According to PBEsol+SOC, the (111) surface of UAl3 (space group Pm-3m) (9.7 Å film) (remark: not the ground state; doubtful) has a specific surface energy of 1.65 J/m².

At the DFT-r2SCAN level, the (110) surface of HfZr3NbN5 (space group I4mm) (4.5 Å film) shows a specific surface energy of 1.55 J/m².

At the DFT (LDA) level, the (1 1 0) surface of TiTe4 (space group P4/mcc, #124) (18.2 Å film) (remark: doubtful: it includes the strain energy of another functional's geometry) shows a specific surface energy of 0.31 J/m².

According to DFT-HSE06, the (1 0 0) surface of YPd5Al2 (space group I4/mmm, #139) (10.2 Å film) (remark: doubtful: it includes the strain energy of another functional's geometry) has a specific surface energy of 1.58 J/m².